Computed values

[r2SCAN] bromellite (beryllium oxide), hydrogen-boron pair (Hᵢ–B_Be), q = -2 (remark: such values missed their lab check, which had only other elements; functionals differ on Be's initial-state shifts): initial-state ΔEB(Be 1s), defective minus perfect crystal, for a single atom 2.8 Å from the defect centre (lower signed value of 2 site types there) = -1.48 eV, Be 1s BE shift vs. defect-free bulk in the initial-state approximation (single atom 2.8 Å from the defect centre, higher-valued of 2 environments at this distance) = -1.01 eV, initial-state Be 1s BE shift vs. pristine bulk (one atom, 3.0 Å from defect center) = -1.47 eV